Task: estimate the GGA-PBEsol result for RuMo3Si8 (space group Cmmm).
Answer: lattice constant a 6.838 Å, lattice constant b 14.81 Å and lattice constant c 3.537 Å

Q: What does AM05 give for Pd2Pt4Ge3(010) surface (space group Amm2) (11.6 Å film)?
A: The density of states within about 0.2 eV of the Fermi level is 0.307 states/eV per atom.

Q: What does LDA give for SrCaTi2O6 (space group Fm-3m)?
A: The shear modulus (Hill average) is 126.6 GPa, the Young's modulus (Hill average) is 315.0 GPa, the Poisson's ratio (Hill average) is 0.244, the longitudinal speed of sound in a polycrystal is 8.925 km/s, the transverse speed of sound in a polycrystal is 5.194 km/s and the elastic Debye temperature is 764.5 K.

Q: What does GGA-PBE give for CaFCl(11-20) surface (space group P63/mmc) (3.9 Å film)?
A: The ionization energy is 8.06 eV.

Task: estimate the rev-vdW-DF2 result for the (100) surface of YNi2B2C (space group I4/mmm) (7.0 Å film).
Answer: work function 4.35 eV

Task: estimate the GGA-PBE result for a Sn_As center (next to 6 Zr) in HfZrAs2 (space group P-6m2) (1 in 16).
Answer: density of states within about 0.4 eV of the Fermi level 0.346 states/eV per atom

Task: estimate the r²SCAN result for the (110) surface of zinc-blende InSb (space group F-43m) (11.7 Å film) (remark: doubtful: it includes the strain energy of another functional's geometry).
Answer: surface energy 0.45 J/m2

Q: What does GGA-PBE give for a neutral V_Ba center (9-fold site) in orthorhombic BaSi2 (24-atom cell)?
A: The mean outward shift of the defect site's first shell of neighbours is 0.025 Å and the largest shift of a host atom is 0.210 Å.

Task: estimate the GGA-PBE result for anti-CdI2-type Ti2O(10-10) surface (space group P-3m1) (15.3 Å film).
Answer: work function 3.63 eV

Task: estimate the GGA-PBEsol result for a freestanding sheet of SnGeBi3SbSe8.
Answer: energy of mixing from SnGeBi4Se8 and SnGeSb4Se8 as such sheets -0.449 meV/atom

Task: estimate the GGA-PBE result for a neutral V_Zr center (site 2 of 2) in Zr2GeSiO8 (space group Cmm2) (24-atom cell).
Answer: mean outward shift of the defect site's first shell of neighbours 0.117 Å and largest shift of a host atom 0.161 Å

Task: estimate the LDA result for Mg4CdO5 (space group Immm).
Answer: static dielectric constant 14.4

Q: What does MS2 give for BaSn (space group Cmcm)?
A: The density of states within about 0.2 eV of the Fermi level is 0.367 states/eV per atom and the mean Fermi velocity is 3.479 10⁵ m/s.

Task: estimate the LDA result for PtNiSi2(010) surface (space group Pmc21) (5.9 Å film).
Answer: surface energy 2.59 J/m2

Q: What does GGA-PBEsol give for ZnTi4As4Se (space group I4/mmm)?
A: The lattice constant a is 8.738 Å, the lattice constant c is 5.072 Å, the density is 5.450 g/cm³, the mean distance to the nearest neighbour is 2.500 Å and the shortest distance between two atoms is 2.495 Å.

Task: estimate the GGA-PBEsol result for In substituting for Al in MgAl2 (space group I41/amd) (under +1.5% of biaxial strain in the (001) plane, 1 in 16).
Answer: density of states within about 0.4 eV of the Fermi level 0.406 states/eV per atom